First-principles data

[SevenNet-l3i5 (machine-learned potential)] NbWC (P3m1): bulk modulus = 211 GPa
[DFT-r2SCAN] W3GeSi5 (Cm, monoclinic), uniaxially strained by +1.5% along [010]: lattice constant a = 12.04 Å, lattice constant b = 4.640 Å, lattice constant c = 4.538 Å, density = 10.19 g/cm³, mean distance to the nearest neighbour = 2.585 Å, shortest distance from W to its first shell of neighbours = 2.588 Å
[DFT-PBEsol] Ag3PS4 (Pmn21, orthorhombic): energy of formation = -0.20 eV/atom
[PET-OMAD-S+D3(BJ) (machine-learned potential)] YSc4InN6 (Cm, monoclinic): lowest optical phonon at the zone centre (negative if imaginary) = 149.9 cm⁻¹
[DFT-r2SCAN] zinc-blende CdTe (F-43m), -1.2% uniaxial strain along [110]: mean electron mass = 0.09 m_e; vs measured: unstrained CdTe (F-43m): electron mass = 0.11 m_e (298 K)
[DFT-PBEsol] Ru3Ga4 (C2/m), -0.5% biaxial strain in the (100) plane: volume = 16.1 Å³/atom
[DFT (LDA)] Sr3HfTi2O9 (Cmmm), at 2 GPa: lattice constant a = 5.529 Å, lattice constant b = 16.59 Å, lattice constant c = 3.937 Å, density = 6.261 g/cm³, mean distance to the nearest neighbour = 2.079 Å, mean distance from the Sr site to its 12 nearest neighbours = 2.772 Å
[MACE-MPA-0 (machine-learned potential)] Sc5In2N7 (R-3m, rhombohedral): shear modulus (Hill average) = 114.6 GPa, Young's modulus (Hill average) = 283.3 GPa, elastic constant C11 = 380.7 GPa, elastic constant C12 = 112.6 GPa, elastic constant C13 = 83.01 GPa, elastic constant C33 = 303.6 GPa